Calculations on the reaction Rh(EtCp)(CO)2* + O* → Rh(EtCp)(CO)* + CO2* on Rh(111) precovered with 7.6 O per nm² (slab cell with a surface area of 1.57 nm²) with RPBE//rev-vdW-DF2 (remark: the layer rearranges into a higher form than its reference, and a lower one may exist; the layer has a lower arrangement that the search missed; the search may have missed a lower arrangement of the layer) yield an activation barrier from the separately adsorbed reactants of 1.32 eV.